First-principles data

Q: What does r2SCAN give for a Sc atom occupying a Hf lattice site (Sc_Hf) in Al4CrHf [Pmma] (12.5% Sc doping)?
A: The density of states within about 0.4 eV of the Fermi level is 0.421 states/eV per atom, the spin polarisation near the Fermi level is -30.92 %, the net spin moment of the cell is 14.39 μB and the largest spin moment on one atom is 2.319 μB.

Q: What does PBEsol give for a neutral Fe antisite on the Ni site (Fe_Ni) (next to 2 Fe, 2 Ga and 8 Ni) in GaNi6Fe [P4/mmm] (32-site supercell)?
A: The density of states within about 0.4 eV of the Fermi level is 0.842 states/eV per atom, the spin polarisation near the Fermi level is -32.24 %, the net spin moment of the cell is 23.12 μB and the largest spin moment on one atom is 2.798 μB.

Q: What does rVV10 give for Sn3Hf2Se10 [C2/m]?
A: The density of states within about 0.4 eV of the Fermi level is 0.355 states/eV per atom.

Q: What does r2SCAN give for a Pt atom occupying a Co lattice site (Pt_Co) in Sn3CoFe2 [Cmmm] (1-in-6 replacement)?
A: The density of states within about 0.4 eV of the Fermi level is 0.603 states/eV per atom, the spin polarisation near the Fermi level is -29.58 %, the net spin moment of the cell is 38.84 μB and the largest spin moment on one atom is 2.733 μB.

Q: What does HSE12 give for a Cl atom occupying a S lattice site (Cl_S) in lautite (CuAsS) [Pnma] (1-in-8 replacement)?
A: The density of states within about 0.4 eV of the Fermi level is 0.117 states/eV per atom.

Q: What does PBEsol give for Mn5B2Ga [I4/mcm]?
A: The density of states within about 0.4 eV of the Fermi level is 0.836 states/eV per atom, the spin polarisation near the Fermi level is 26.23 % and the largest spin moment on one atom is 1.454 μB.

Task: estimate the TPSS result for a neutral Mo vacancy in W5MoAl2 [P-4m2] (32-atom cell).
Answer: density of states within about 0.4 eV of the Fermi level 0.471 states/eV per atom

Q: What does MVS give for NiHf5 [P2/m]?
A: The density of states within about 0.4 eV of the Fermi level is 0.968 states/eV per atom.